{"formula": "bare TiN(100) slab", "case": "reaction [C7H8N]* + MoCl5 → Cl* + [C7H8N]MoCl4* at a full inhibitor layer of p-toluidine (bound by toluidine → C7H8N* + ½ H2; 5.6 per nm²), less one molecule per cell,, 10 Pa gas pressure, 1.78 nm² cell", "xc": "transition-state theory on rev-vdW-DF2//r²SCAN+rVV10", "remark": "not checked against measurements; each molecule is taken to wait as the bound ion; from a constrained structure, not a true saddle; in the adsorbed product the ligand only bridges to the surface; the top may be a constrained point on the way into the layer; the top of the way in, as none of the reaction's own was located; with estimated vibrations", "log kb (base 10, backward reaction, s⁻¹) at 400 °C": 1.6}
{"formula": "a-InGaZnO4 (6.9 OH/nm²)", "case": "reaction MoOCl4 → MoOCl3* + Cl*, 10 Pa gas pressure, 1.16 nm² cell", "xc": "transition-state theory on ωB97M-V//r²SCAN+rVV10", "remark": "r2SCAN+rVV10 missed its lab check on sticking probabilities; a higher saddle may lie on the way; one patch of a glass that a learned potential made; other bonds change too; the slab has a lower form", "log kb (base 10, backward reaction, s⁻¹) at 250 °C": 10.0}
{"formula": "bare (111) face of copper", "case": "reaction HfCp(OMe)3 → Hf(OMe)3* + C5H5* (HfCp(OMe)3 = (cyclopentadienyl)trimethoxohafnium), 10 Pa gas pressure, 0.88 nm² cell", "xc": "transition-state theory on rev-vdW-DF2//r²SCAN+rVV10", "remark": "this method missed its lab check on sticking probabilities; crowded by its periodic images", "log kb (base 10, backward reaction, s⁻¹) at 250 °C": -0.8}
{"formula": "a-MoO3 with 4.1 OH/nm² (Mo native oxide model)", "case": "reaction Ru(EtCp)(dmpd) → RuC14H20* (in which its Ru-C bond parts; Ru(EtCp)(dmpd) = (2,4-dimethylpentadienyl)(ethylcyclopentadienyl)ruthenium), 10 Pa gas pressure, 1.46 nm² cell", "xc": "transition-state theory on r²SCAN+rVV10", "remark": "this method missed its lab check on sticking probabilities; a spin crossing wasn't calculated; an approximate top, which may be no true saddle; its electronic state is in doubt; one patch of a glass that a learned potential made; the path was followed in a higher electronic state; with estimated vibrations", "log kb (base 10, backward reaction, s⁻¹) at 250 °C": 4.8}
{"formula": "bare (110) face of tungsten", "case": "reaction [C4H9S]* + SiH2I2 → I* + [C4H9S]SiH2I* at a full inhibitor layer of butanethiol (bound by BuSH → C4H9S* + ½ H2; 6.1 per nm²), less one molecule per cell,, 10 Pa gas pressure, 1.48 nm² cell", "xc": "transition-state theory on r²SCAN+rVV10", "remark": "not checked against measurements; a product has no bond to the surface, and might desorb; from a constrained structure, not a true saddle; other bonds change too; the reference layer relaxed to a lower form; the top may be a constrained point on the way into the layer; with estimated vibrations", "log kb (base 10, backward reaction, s⁻¹) at 400 °C": -5.4}
{"formula": "a-Al2O3 (7.2 OH/nm²)", "case": "reaction O-H* + MoO2(acac)2 → O-MoO2(acac)* + Hacac (MoO2(acac)2 = bis(acetylacetonato)dioxomolybdenum) at a full inhibitor layer of bis(dimethylamino)dimethylsilane (bound by SiMe2(NMe2)2 + H* → SiC4H12N* + C2H7N; 1.8 per nm²), 10 Pa gas pressure, 1.11 nm² cell", "xc": "transition-state theory on rev-vdW-DF2//r²SCAN+rVV10", "remark": "not checked against measurements; a higher saddle may lie on the way; an unconfirmed saddle; one patch of a glass that a learned potential made; the slab has a lower form; with estimated vibrations", "log kb (base 10, backward reaction, s⁻¹) at 250 °C": -2.0, "log10 of the fraction of impinging molecules that react at 250 °C": -12.1}
{"formula": "amorphous Si3N4 with 4.3 NH2 and 4.3 NH per nm²", "case": "reaction N-H* + Hf(NMe2)4 → N-Hf(NMe2)3* + HNMe2 (Hf(NMe2)4 = tetrakis(dimethylamido)hafnium) at a full inhibitor layer of pinacolborane (bound by HBpin + H* → BC6H12O2* + H2; 1.7 per nm²), less one molecule per cell,, 1.16 nm² cell, gas at 10 Pa", "xc": "transition-state theory on rev-vdW-DF2//r²SCAN+rVV10", "remark": "not checked against measurements; its edge-sharing tetrahedra may be unusually reactive; one patch of a glass that a learned potential made; the slab has a lower form; with estimated vibrations", "log kb (base 10, backward reaction, s⁻¹) at 250 °C": 11.2, "log10 of the fraction of impinging molecules that react at 250 °C": -4.6}
{"formula": "amorphous WO3 with 4.1 OH per nm² (a model of tungsten's native oxide), carrying the product of O-H* + Mo(MeCp)(CO)2(NO) → O-Mo(CO)2(NO)* + MeCpH", "case": "reaction Mo(CO)2(NO)* + H2 → Mo(CO)(NO)(H2)* + CO, 10 Pa gas pressure, 1.46 nm² cell", "xc": "transition-state theory on optB88-vdW//r²SCAN+rVV10", "remark": "not checked against measurements; an approximate top, which may be no true saddle; one patch of a glass that a learned potential made; the precursor's own reaction is doubtful", "log kb (base 10, backward reaction, s⁻¹) at 250 °C": 12.4, "log10 of the fraction of impinging molecules that react at 250 °C": -12.5}
{"formula": "bare (110) face of molybdenum", "case": "reaction MoCl5 → MoCl4* + Cl* at a full inhibitor layer of phenylphosphonic acid (bound by PhPO3H2 → PC6H6O3* + ½ H2; 2.0 per nm²), 10 Pa gas pressure, 1.54 nm² cell", "xc": "transition-state theory on r²SCAN+rVV10", "remark": "not checked against measurements; each molecule is taken to wait as the bound ion; from a constrained structure, not a true saddle; other bonds change too; the inhibitors move aside, over an unknown barrier; with estimated vibrations", "log kb (base 10, backward reaction, s⁻¹) at 400 °C": -2.5}
{"formula": "amorphous SiO2 with 4.1 OH per nm²", "case": "reaction O-H* + NiCp2 → O-Ni(C5H5)* + CpH (NiCp2 = bis(cyclopentadienyl)nickel), 1.45 nm² cell, gas at 10 Pa", "xc": "transition-state theory on r²SCAN+rVV10", "remark": "this method missed its lab check on sticking probabilities; one patch of a glass that a learned potential made; the reference surface relaxed to a lower form; the slab has a lower form", "log kb (base 10, backward reaction, s⁻¹) at 250 °C": 8.6, "log10 of the fraction of impinging molecules that react at 250 °C": -5.8}
{"formula": "wz-CoO(0001) with 5.7 bridging OH nm⁻², as a model of the native oxide on cobalt", "case": "reaction O-H* + Ru(tmm)(CO)3 → O-Ru(CO)3(tmm·H)* (Ru(tmm)(CO)3 = tricarbonyl(trimethylenemethane)ruthenium) at a full inhibitor layer of butylphosphonic acid (bound by BuPO3H2 → PC4H10O3* + H*; 2.8 per nm²), 10 Pa gas pressure, 1.40 nm² cell", "xc": "transition-state theory on r²SCAN+rVV10", "remark": "not checked against measurements; a higher saddle may lie on the way; a product has no bond to the surface, and might desorb; a surface atom is drawn up, over an unknown barrier; an unconfirmed saddle; other bonds change too; the true top may be higher; with estimated vibrations", "log kb (base 10, backward reaction, s⁻¹) at 250 °C": 6.5}
{"formula": "bare (111) face of platinum", "case": "reaction HfCl4 → HfCl3* + Cl* at a full inhibitor layer of aniline (bound by aniline → aniline*; 1.8 per nm²), 10 Pa gas pressure, 1.67 nm² cell", "xc": "transition-state theory on rev-vdW-DF2//r²SCAN+rVV10", "remark": "not checked against measurements; from a constrained structure, not a true saddle; the top may be a constrained point on the way into the layer; with estimated vibrations", "log kb (base 10, backward reaction, s⁻¹) at 250 °C": 4.1}